According to RPBE-D3//r2SCAN+rVV10, BH3 adsorbed on fluorinated monoclinic HfO2(-111), with 18.3 F per nm² (coverage 0.76 per nm², intact) (remark: not checked against measurements; the surface is metastable, as it has a lower form) has an adsorption energy relative to ½ B2H6 of 0.54 eV.